pristine cobalt (0001) substrate, surface Co atom (bonded to 9 Co, and to Cl of the adsorbate; level with the adsorbate-free surface's top heavy atom; one of 2 alike) beside reacted ClF3 (split into Cl (on Co) and 3 × F (on Co)), surface coverage 1.19 nm⁻² by r2SCAN+rVV10 (remark: other products may be lower) => shortest bond length Co-Co 2.41 Å, longest bond length Co-Co 2.54 Å, bond length Co-Cl (to the adsorbate) 2.32 Å